Calculated properties

gas-phase dissociative electron attachment e⁻ + Re(O)Me → ReO + CH3⁻ by ωB97M-V//ωB97X-D3(BJ) (remark: not checked against measurements; a ground state's spin is unsure; lacks the spin-orbit correction) -> thermochemical threshold energy at 0 K 3.11 eV
gas-phase EI fragmentation VOF + e⁻ → [VO]⁺ + F + 2e⁻ by r2SCAN-D4//ωB97X-D3(BJ) (remark: not checked against measurements) -> thermochemical threshold energy at 0 K 13.15 eV
the gas-phase dissociative electron attachment e⁻ + AsFBr2 → AsFBr + Br⁻ by CCSD(T)//ωB97X-D3(BJ) (remark: not checked against measurements) -> thermochemical threshold energy at 0 K -0.61 eV
polar dissociation of an isolated InH2(AsH3) molecule to InH2⁻ and AsH3⁺ by electron impact by r2SCAN-D4//ωB97X-D3(BJ) (remark: not checked against measurements) -> thermochemical threshold energy at 0 K 8.70 eV
gas-phase dissociative electron attachment e⁻ + AlH(NMe3) → Al(NMe3) + H⁻ by r2SCAN-D4//ωB97X-D3(BJ) (remark: not checked against measurements) -> thermochemical threshold energy at 0 K 2.31 eV
gas-phase dissociative electron attachment e⁻ + SnMe4 → SnMe3⁻ + CH3 by ωB97M-V//ωB97X-D3(BJ) (remark: not checked against measurements) -> thermochemical threshold energy at 0 K 1.44 eV
gas-phase dissociative electron attachment e⁻ + Mo(iPr)Cl5 → Mo(iPr)Cl4⁻ + Cl by PBE0-D3(BJ)//ωB97X-D3(BJ) (remark: not checked against measurements) -> thermochemical threshold energy at 0 K -2.03 eV
the gas-phase ion-pair formation e⁻ + HNSi → SiN⁺ + H⁻ + e⁻, parent molecule: iminosilylene by CCSD(T)//ωB97X-D3(BJ) (remark: not checked against measurements) -> thermochemical threshold energy at 0 K 14.77 eV
gas-phase dissociative ionization e⁻ + SnH3(OiPr) → SnH3⁺ + OiPr + 2 e⁻ by B2GP-PLYP-D3(BJ)//ωB97X-D3(BJ) (remark: not checked against measurements) -> thermochemical threshold energy at 0 K 10.96 eV
dissociative electron ionisation of isolated CH2FCN (products: CH2F, CN⁺, 2 e⁻), parent molecule: fluoroacetonitrile by PBE0-D3(BJ)//ωB97X-D3(BJ) -> thermochemical threshold energy at 0 K 18.96 eV
electron attachment to an isolated C6F12O molecule with dissociation into neutral CF3CFC(O)CF2CF3 and the CF3⁻ anion, parent molecule: perfluoro(2-methyl-3-pentanone) by B2GP-PLYP-D3(BJ)//ωB97X-D3(BJ) (remark: not checked against measurements) -> thermochemical threshold energy at 0 K 1.69 eV
gas-phase ion-pair dissociation e⁻ + SeHI → SeH⁺ + I⁻ + e⁻ by B2GP-PLYP-D3(BJ)//ωB97X-D3(BJ) (remark: not checked against measurements) -> thermochemical threshold energy at 0 K 8.47 eV
gas-phase dissociative electron attachment e⁻ + IrCp(CO)(CNMe) → IrCp(CO)⁻ + CNMe, CNMe: methyl isocyanide by ωB97M-V//ωB97X-D3(BJ) (remark: not checked against measurements) -> thermochemical threshold energy at 0 K 1.32 eV
gas-phase ion-pair formation e⁻ + Se(OH)(OMe) → Se(OMe)⁺ + OH⁻ + e⁻ by CCSD(T)//ωB97X-D3(BJ) (remark: not checked against measurements) -> thermochemical threshold energy at 0 K 9.86 eV
gas-phase ion-pair dissociation e⁻ + SiHF2I → SiHFI⁺ + F⁻ + e⁻ by r2SCAN-D4//ωB97X-D3(BJ) (remark: not checked against measurements) -> thermochemical threshold energy at 0 K 11.07 eV
gas-phase ion-pair dissociation e⁻ + GeCl(OH)2 → Ge(OH)2⁺ + Cl⁻ + e⁻ by B2GP-PLYP-D3(BJ)//ωB97X-D3(BJ) (remark: not checked against measurements) -> thermochemical threshold energy at 0 K 7.98 eV
the gas-phase dissociative ionization e⁻ + AlMe(iPr) → AlMe⁺ + iPr + 2 e⁻ by CCSD(T)//ωB97X-D3(BJ) (remark: not checked against measurements) -> thermochemical threshold energy at 0 K 9.25 eV
polar dissociation of gaseous SiH2(OSiH3) under electron impact (negative ion: SiH2⁻, positive ion: rearranged SiH3O⁺) by CCSD(T)//ωB97X-D3(BJ) (remark: not checked against measurements) -> thermochemical threshold energy at 0 K 9.58 eV
gas-phase ion-pair dissociation e⁻ + NbOF2 → NbOF⁺ + F⁻ + e⁻ by r2SCAN-D4//ωB97X-D3(BJ) (remark: not checked against measurements) -> thermochemical threshold energy at 0 K 11.19 eV
gas-phase dissociative electron attachment e⁻ + GaH3(SMe2) → GaH3⁻ + Me2S by PBE0-D3(BJ)//ωB97X-D3(BJ) (remark: not checked against measurements) -> thermochemical threshold energy at 0 K 0.43 eV
gas-phase CoCl(CO)2⁺ production via e⁻ + CoCl(CO)3 → CoCl(CO)2⁺ + CO + 2e⁻ by B2GP-PLYP-D3(BJ)//ωB97X-D3(BJ) (remark: not checked against measurements; a ground state's spin is unsure) -> thermochemical threshold energy at 0 K 10.07 eV
gas-phase dissociative electron attachment e⁻ + AlBr3(py) → AlBr2(py)⁻ (as loosely held pieces) + Br, py: pyridine by PBE0-D3(BJ)//ωB97X-D3(BJ) (remark: not checked against measurements; a ground state's spin is unsure) -> thermochemical threshold energy at 0 K 3.05 eV
gas-phase dissociative ionization e⁻ + InCl3(NHMe2) → InCl2(NHMe2) + Cl⁺ + 2 e⁻ by PBE0-D3(BJ)//ωB97X-D3(BJ) (remark: not checked against measurements) -> thermochemical threshold energy at 0 K 16.97 eV
gas-phase EI fragmentation GeBrI3 + e⁻ → [GeBrI2]⁺ + I + 2e⁻ by PBE0-D3(BJ)//ωB97X-D3(BJ) (remark: not checked against measurements) -> thermochemical threshold energy at 0 K 10.10 eV
gas-phase ion-pair formation e⁻ + InMe2(SiMe3) → InMe2⁻ + SiMe3⁺ + e⁻ by PBE0-D3(BJ)//ωB97X-D3(BJ) (remark: not checked against measurements) -> thermochemical threshold energy at 0 K 7.63 eV
free-electron attachment to gas-phase W(PH3) producing the atomic tungsten anion and neutral PH3 by B2GP-PLYP-D3(BJ)//ωB97X-D3(BJ) (remark: not checked against measurements; includes a large, rough spin-orbit shift; a ground state's spin is unsure; the neutral has a lower form) -> thermochemical threshold energy at 0 K 0.05 eV
gas-phase dissociative ionization e⁻ + SiMe(OH)2 → Si(OH)2 + CH3⁺ + 2 e⁻ by r2SCAN-D4//ωB97X-D3(BJ) (remark: not checked against measurements) -> thermochemical threshold energy at 0 K 11.98 eV
gas-phase ion-pair dissociation e⁻ + IrCl2Br → IrCl2⁺ + Br⁻ + e⁻ by B2GP-PLYP-D3(BJ)//ωB97X-D3(BJ) (remark: not checked against measurements) -> thermochemical threshold energy at 0 K 8.76 eV
dissociative attachment process e + WS2 → S⁻ + WS in the gas phase by PBE0-D3(BJ)//ωB97X-D3(BJ) (remark: not checked against measurements; a ground state's spin is unsure) -> thermochemical threshold energy at 0 K 3.31 eV
the gas-phase dissociative electron attachment e⁻ + GeCl2(OMe) → GeCl2 + OCH3⁻ by B2GP-PLYP-D3(BJ)//ωB97X-D3(BJ) (remark: not checked against measurements) -> thermochemical threshold energy at 0 K 0.25 eV
the gas-phase dissociative ionization e⁻ + POF2 → POF + F⁺ + 2 e⁻ by r2SCAN-D4//ωB97X-D3(BJ) (remark: not checked against measurements) -> thermochemical threshold energy at 0 K 21.05 eV
gas-phase dissociative electron attachment e⁻ + TiCpMe3 → TiCpMe2⁻ + CH3 by PBE0-D3(BJ)//ωB97X-D3(BJ) (remark: not checked against measurements) -> thermochemical threshold energy at 0 K 1.70 eV